DFT results

[LDA] lithium stannate (space group Cmmm), ε = +2.4% along [100], all other strain components zero (remark: without LO-TO splitting): highest optical phonon frequency at Γ = 618 cm-1
[r2SCAN] Ta2NbV3Mn6 (space group Cmmm), +3% biaxial strain in the (010) plane: calculated band gap = 0.0 eV
[PBEsol] MgRh₂In (space group Fm-3m): min. optical phonon freq. at Γ (imag. as negative) = 166.3 cm-1
[r2SCAN] Hg₃ZnSTe₃ (space group R3m): ΔEf = -0.3 eV/atom
[PBEsol] NbPdS2 (space group R-3m): density of states within about 0.2 eV of the Fermi energy = 0.300 states/eV per atom, Fermi velocity averaged over the Fermi surface = 4.996 10⁵ m/s, Voigt–Reuss–Hill shear modulus = 51.35 GPa, VRH-averaged elastic modulus E = 135.4 GPa, elastic tensor component C11 = 173.6 GPa, elastic tensor component C12 = 48.59 GPa
[HSE06] Li₂NaInCl₆ (space group R3), -2.4% (10-10) biaxial strain, out-of-plane dimension fixed: min. optical phonon freq. at Γ (imag. as negative) = 89.54 cm-1
[evGW@r2SCAN] wurtzite-derived Mg₂SbN₃: calculated lowest direct bandgap = 3.174 eV
[HSE06] SrPb₄Se₂S₃ (space group Immm) (remark: doubtful): CBM effective mass = 0.42 m0
[PBEsol] RbKCa₂As₂ (space group P4mm): CBM effective mass = 0.23 m0
[PET-OMAD-S (machine-learned potential)] Ag₃AuAl (space group Cm): volume per atom = 16 Å³ per atom
[r2SCAN] BeZnSe₂ (space group Pmn2₁): volume per atom = 20 Å³ per atom
[HSEsol] rock-salt TaC (space group Fm-3m): calculated band gap = 0.0 eV
[r2SCAN+SOC] Pb₃SnS₄ (space group C2/m), biaxial ε∥ = +0.75%, (001) plane: volume per atom = 26 Å³ per atom
[PBEsol] Zr₂TiNbGe₂ (space group P-4m2): ρλ figure of merit for basal-plane transport = 14.03 10⁻¹⁶ Ω m², product of resistivity and electron mean free path along the c direction = 20.97 10⁻¹⁶ Ω m², VRH Poisson's ratio = 0.299
[r2SCAN] Sr₂Fe₂OSe₂F₂ (space group I4/mmm), at 4 GPa: min. optical phonon freq. at Γ (imag. as negative) = 83.47 cm-1
[HISS+SOC] Cd₃HgZn₂Te₆ (space group P3m1), at 1.5 GPa: volume per atom = 32 Å³ per atom
[GFN1-xTB (tight binding)] Pb₇CdTe₈ (space group Pmmm): min. optical phonon freq. at Γ (imag. as negative) = 17.50 cm-1
[HISS] Mg₂HgZn₅Se₈ (space group P3m1): volume per atom = 24 Å³ per atom
[SevenNet-l3i5 (machine-learned potential)] NiAl2 (space group Cmmm) (remark: without LO-TO splitting): highest optical phonon frequency at Γ = 413 cm-1
[MACE-MPA-0 (machine-learned potential)] NaAlPb₂O₆ (space group R3): bulk modulus B = 100 GPa
[r2SCAN+D3(BJ)] K2HgTe2 (space group I4/mmm): volume per atom = 45 Å³ per atom
[r2SCAN] Cu₆SnWSe₄S₄ (space group Imm2), biaxial ε∥ = +1.6%, (010) plane: calculated lowest direct bandgap = 0.454 eV
[r2SCAN] BaLa₂ZnTe₅ (space group I4/mcm): ΔEf = -1.6 eV/atom
[HSE06] CaSnS2 (space group P4/mmm): volume per atom = 24 Å³ per atom
[PBEsol] Mo₂Sn₂PtS₁₀ (space group P-3m1): calculated band gap = 0.0 eV
[PBEsol] VRh (space group Cmmm), -0.8% strain applied along the [001] axis (remark: without LO-TO splitting): highest optical phonon frequency at Γ = 310 cm-1
[HISS] Na₂Ga₂O₂SSe (space group Pm), biaxial ε∥ = -1%, (001) plane: calculated lowest direct bandgap = 4.090 eV
[HISS] TiCu2Al (space group Fm-3m), +1% biaxial strain in the (110) plane (remark: without LO-TO splitting): highest optical phonon frequency at Γ = 302 cm-1
[HSE06] antifluorite magnesium silicide, biaxial ε∥ = -1%, (001) plane: ρ = 2.042 g/cm³, mean distance to the closest neighbouring atom = 2.726 Å, d_min(Mg–first shell) = 2.726 Å, distance from Mg to its farthest first-shell neighbor = 2.726 Å, out-of-plane strain normal to (001) = 0.391 % [experimental value: unstrained Mg2Si (cubic, Fm-3m): density 1.94 g/cm³ (298 K)]
[HSE06] ordered PbS₀.₆Se₀.₄ (space group R-3m): ΔEf = -0.6 eV/atom
[PBEsol] Sc3PdGa3Ge2 (space group P-62m): ρ(300 K) = 52 μΩ·cm
[HSE06] VAu5 (space group P2/m), +0.75% biaxial strain in the (001) plane: total magnetic moment per atom = 0.0 μB per atom